Simulation summary

With r²SCAN, we obtain for Na(NH3)BH4 (space group No. 9) a formation energy of -0.35 eV/atom.
With r2SCAN+rVV10, we obtain for RbAlGe2O6 (space group No. 12) a formation energy of -2.28 eV/atom.
With r2SCAN+rVV10, we obtain for Mg2ZnS3 (space group No. 12) a formation energy of -1.35 eV/atom.
With r2SCAN+rVV10, we obtain for La3SbSe3 (space group No. 5) a formation energy of -2.12 eV/atom.